compound & symmetry & system & theory & work function Φ [eV] \\
\hline
hexagonal Au2MgScSi2 & P-6m2, hexagonal & (11-20) slab, 8.4 Å film & r2SCAN+SOC & 4.37 \\